baddeleyite (ZrO₂), complex formed by a Si-for-Zr substitution and a Ti-for-Zr substitution by DFT-HSE06 (remark: some electrons of Si_Zr–Ti_Zr(-2) may be the host's own) => transition level above valence band (-1/-2) 4.95 eV, transition level below conduction band (-1/-2) 0.26 eV
In7GaP8 (F-43m), Sn on In's site, site 4a at 0 0 0 by DD-RSH-CAM => transition level above valence band (+1/0) 1.46 eV, transition level below conduction band (+1/0) 0.00 eV
4H-SiC (P6₃mc), complex formed by a Cl-for-C substitution and H in an interstitial position by DFT-r2SCAN => transition level above valence band (+2/+1) 1.78 eV, transition level above valence band (+1/0) 2.15 eV, transition level above valence band (0/-1) 2.52 eV
diamond cubic Si, complex formed by substitutional As and substitutional Sb by DFT-HSE06 => transition level above valence band (+2/+1) 0.79 eV, transition level below conduction band (+2/+1) 0.36 eV, transition level above valence band (+1/0) 0.84 eV, transition level below conduction band (+1/0) 0.30 eV
Li2CaGeO4 (I-42m), N on O's site by DD-RSH-CAM => transition level above valence band (+1/0) 2.97 eV, transition level below conduction band (+1/0) 5.22 eV, transition level above valence band (0/-1) 4.37 eV, transition level below conduction band (0/-1) 3.82 eV
Mg₆Se₅S (C2/m), vacant S site by r2SCAN with HSE06 band edges (remark: further charges may be stable) => transition level above valence band (+2/+1) 2.10 eV, transition level below conduction band (+2/+1) 0.67 eV, transition level above valence band (+1/0) 2.28 eV, transition level below conduction band (+1/0) 0.50 eV
O1-NiO₂, vacant Ni site by DFT-HSE06 => transition level above valence band (+1/0) 1.32 eV, transition level below conduction band (+1/0) 1.17 eV, transition level above valence band (0/-1) 1.90 eV, transition level below conduction band (0/-1) 0.59 eV
zinc-blende MgS, F-for-S substitution by r2SCAN with HSE06 band edges => transition level above valence band (+1/0) 3.59 eV, transition level below conduction band (+1/0) 0.94 eV, transition level above valence band (0/-1) 3.77 eV, transition level below conduction band (0/-1) 0.75 eV